Computed values

formula & space group & system & theory & remark & result \\
\hline
gas-phase reaction HfCp(NMe2)3 + HF → HfF(NMe2)3 + CpH & - & - & ωB97M-V//PBE0-D3(BJ) & not checked against measurements; the barrier from the reactants' complex may be much higher & single-step enthalpy of the transition state relative to separated reactants at 298 K 34.1 kJ/mol; single-step activation free energy from separated reactants at 298 K and 1 bar 79 kJ/mol; single-step activation free energy from separated reactants at 500 K and 1 bar 110 kJ/mol; single-step activation free energy from separated reactants at 700 K and 1 bar 141 kJ/mol \\
cyclo[CCCH2CHCHCCHCH] adsorbed on Al/Ir-terminated IrAl(110) & - & - & r2SCAN+rVV10//rev-vdW-DF2 & the same calculation in rev-vdW-DF2 missed its lab check & ΔE$_{form}$ (ref. CH$_{4}$(g) and H$_{2}$(g)) 10.08 eV \\
the aqueous equilibrium [In(C2H7NO)(H2O)4]³⁺ + C2H7NO ⇌ [In(C2H7NO)2(H2O)2]³⁺ + 2 H2O & - & ligand, in any protonation state: ethanolamine & ωB97M-V/SMD//B3LYP-D4 with 12 explicit outer waters plus a DLPNO-CCSD(T) correction found without them & the same calculation in ωB97M-V/SMD missed its lab check; the method's mean absolute error on like measurements is 2.3 log units; a structure keeps a stray imaginary mode & log K for binding at 25 °C 4.2 \\
C14 Laves phase Re$_{2}$Zr & - & r²SCAN geometry & r2SCAN + SOC + Boltzmann transport with a constant mean free path & the same calculation in r2SCAN missed its lab check & 295 K Hall concentration (unsigned, from the mean Hall coefficient) 13.3 ×10²² cm⁻³; μ$_{H}$(295 K) per nm of mean free path 0.351 cm2/V·s \\
HfO$_{2}$ in non-crystalline form & - & one H2 molecule, lowest-energy interstitial site of one cell, centre 1.44 Å from the nearest pristine host atom, shortest contact with the host H···O 1.88 Å & r2SCAN on r2SCAN+rVV10 geometries & not checked against measurements; a learned potential made the glass; bonds of the glass change; for the intact gas, which may also react with the glass & solution energy E$_{sol}$ (gas-phase reference, negative = bound) 0.70 eV \\
Ru(0001)-(1×1)-H with H in fcc sites & - & reaction Ru(EtCp)2 → C14H17Ru* + H* (by C-H scission; Ru(EtCp)2 = bis(ethylcyclopentadienyl)ruthenium), 1.01 nm² supercell & optB88-vdW//r2SCAN+rVV10 & r2SCAN+rVV10 missed its lab check on barriers & activation energy from the adsorbed state 1.84 eV; transition-state energy relative to the separated reactants 0.74 eV \\
Si(111), with one H on each top Si atom & - & etch step (*Si)GeH(OH)2 + HF(g) → *SiH + GeHF(OH)2(g) (HF breaking the last Ge-Si back bond), 1.15 nm² cell & rev-vdW-DF2//r2SCAN+rVV10 & r2SCAN+rVV10 missed its lab check on barriers & activation barrier relative to the adsorbed state 1.83 eV; transition-state energy relative to the separated reactants 1.32 eV; reverse reaction barrier with the products still adsorbed 1.72 eV \\
the reaction COH* → CO* + H* on Ir(111) & - & - & harmonic transition-state theory on r2SCAN+rVV10//rev-vdW-DF2 & the same calculation in rev-vdW-DF2 missed its lab check on barriers & lg(k$_{fwd}$/s⁻¹) at 200 °C 2.1; lg(k$_{fwd}$/s⁻¹) at 300 °C 4.0; lg(k$_{fwd}$/s⁻¹) at 400 °C 5.3; log10 of the reverse rate coefficient in s⁻¹ per surface site at 300 °C, for unit coverages of the reacting species -4.2 \\
aqueous conversion of [Ba(NH3)(OH)(H2O)5]⁺ (capped octahedral, singlet) to [Ba(NH3)(OH)(H2O)5]⁺ (capped trigonal prismatic, singlet) & - & - & ωB97M-V/SMD//B3LYP-D4 with 12 explicit outer waters and a learned potential's vibrations & not checked against measurements; unsure by about 10 kJ/mol & standard Gibbs free energy change at 25 °C 23.0 kJ/mol \\
gas-phase dissociative ionization e⁻ + RhCp2 → RhCp + Cp⁺ + 2 e⁻ & - & - & B2GP-PLYP-D3(BJ)//ωB97X-D3(BJ) & not checked against measurements & thermochemical threshold E$_{th}$(0 K) 12.32 eV \\
Ti vacancy in a stack of monoclinic HfO2(010) between TiN(001) electrodes & - & interface 1, electrode-side interfacial plane, coordination 5 N + 1 O, 9.4×10^13 cm^-2 & HSE06 & one site in one model; only its sign was checked against measurements & shift of the metal/oxide barrier for electrons (positive toward higher effective work function) 0.44 eV \\
missing oxygen atom in an amorphous InGaZnO$_{4}$ network quenched at 270 K/ps & - & Fermi level at the conduction band minimum (CBM), statistics over 32 possible electron trap sites & HISS & a learned potential made the glass; not checked against measurements & fraction of sites with stable charge state 0 69 %; fraction of sites with stable charge state +2 31 % \\
a shorted capacitor of polar (Pca21) Hf0.5Zr0.5O2 (001) between W(110) electrodes & - & 8 cation planes thick, ordered alloy, bcc W strained to fit the film, abrupt single-domain model, polarization counted from cubic fluorite, with W in place of all the outermost cations and 1 O added for each outermost cation at its top interface, polarized toward the top interface & PBEsol on r2SCAN+rVV10 geometries & the same calculation in HSE06 missed its lab check & Schottky barrier for electrons Φ$_{Bn}$ (P away from the contact) 1.32 eV; electron injection barrier at the electrode to which the polarization points 1.15 eV; Schottky barrier for holes Φ$_{Bp}$ (P away from the contact) 2.72 eV; hole SBH at the interface on the head side of the polarization vector 2.89 eV \\
bare W(110) & - & H2O adsorbed on a full inhibitor layer of benzaldehyde (bound by benzaldehyde → C7H5O* + ½ H2; 2.0 per nm²), 1.48 nm² cell, gas at 10 Pa & transition-state theory on optB88-vdW//r2SCAN+rVV10 & r2SCAN+rVV10 missed its lab check on layers' densities and losses; includes a rearrangement of the surface & log10 of the equilibrium fractional coverage of the molecular (non-dissociated) precursor state at 250 °C, ignoring its reactions -9.4 \\
self-standing CeO$_{2}$(111) film of 5 cationic layers derived from the bulk Fm-3m fluorite structure & - & H$_{2}$O coverage of 5 per 51 Å² on each side & r2SCAN+rVV10 & not checked against measurements; some molecules are loosely bound and turn easily; sensitive to the arrangement of H & unsigned vacuum potential jump ΔV$_{vac}$ between opposite faces 0.00 eV; change in ionization potential relative to the bare film (from the bulk VBM, averaged over both surfaces) -0.39 eV \\
OH-terminated α-cristobalite SiO$_{2}$(101) with 4.9 single Si-OH groups per nm² & - & band of the Si-O stretch of OH bonded to Si (mixed with the motion of the slab's own bonds; one mode per cell) at the reacting site after the step O-H* + SiMe3Cl → O-SiMe2Cl* + CH4, cell area 1.6 nm² & GGA-PBEsol & not checked against measurements; the product may have lower forms & infrared band strength per cell for out-of-plane polarisation 14 km/mol \\
reaction Mo(OH)* → Mo* + OH* on Si-terminated hexagonal MoSi2(10-11) & - & - & RPBE//rev-vdW-DF2 & the saddle has no imaginary mode on a rigid slab & transition-state energy relative to the adsorbed reactant 1.03 eV \\
zinc-blende AlAs & F-43m & interstitial Si, charge +2, no free-carrier scattering, 1e20 defects/cm³ & r2SCAN + T-matrix and Boltzmann transport & this method missed its lab check on dopants that give free carriers; the defect's scattering is probably a little low & suppression of the phonon thermal conductivity at 300 K 72 %; additional thermal resistivity at 300 K 26 m K/kW \\
hydrogen-terminated 4H-SiC(0001) with one Si-H bond per top-layer Si atom & - & etch step (*C)2SiF2 + HF(g) → (*C)SiF3 + *CH (HF breaking the Si-C back bond; once the site has reacted with 1 HF), 0.98 nm² surface cell & rev-vdW-DF2//r2SCAN+rVV10 & not checked against measurements; on the hexagonally stacked one of this polytype's two terraces; other bonds change too & energy of reaction (infinitely separated reactants to product) -0.75 eV \\
an isolated pair of neutral P and In atoms & - & lowest electronic state found, spin-unrestricted & scalar-relativistic r2SCAN & - & ⟨S²⟩ at 2 Å 2.01; ⟨S²⟩ at 2.2 Å 2.01 \\
Sr in place of Hf paired with a vacancy of O at the 180° domain wall on (100) in polar orthorhombic (Pca21) HfO2 & - & with the tetragonal pattern reversed and the polar layers in register, charge 0, defect at (0, 0, 0) and (0.25, -0.25, 0.25) of the non-polar parent's cell, 3-fold O site, one defect per 51 Å² of wall & PBEsol on r2SCAN+rVV10 geometries & not checked against measurements; the wall slides freely from some places & energy of attraction between the defect and the domain wall (negative if they repel) 1.216 eV \\
gas-phase reaction LaCl3(NHMe2) → LaCl3 + HNMe2 & - & - & a collision-limit estimate on ωB97M-V//PBE0-D3(BJ) & not checked against measurements & upper-bound log10 k(p→∞) at 200 °C, with k in s⁻¹ 3.5; upper-bound log10 k(p→∞) at 300 °C, with k in s⁻¹ 6.1; upper-bound log10 k(p→∞) at 400 °C, with k in s⁻¹ 8.0 \\
gas-phase reaction Si(GeH3)Cl3 → SiCl3 + GeH3 & - & - & ωB97M-V//PBE0-D3(BJ) & - & DH_298 (bond dissociation enthalpy) 307.6 kJ/mol; G(products) − G(reactants) at 298 K and 1 bar 258 kJ/mol; G(products) − G(reactants) at 500 K and 1 bar 223 kJ/mol; G(products) − G(reactants) at 700 K and 1 bar 189 kJ/mol \\
B(OH)$_{3}$ + H$_{2}$O$_{2}$ reaction yielding H$_{2}$O + B(OH)$_{2}$(OOH) in water & - & solutes in molecular (undissociated) form, 1 M in pure water, implicit solvation only & ωB97M-V/C-PCM//B3LYP-D4 & checked against only a few measurements & reaction Gibbs energy Δ$_{r}$G at 25 °C 15.8 kJ/mol \\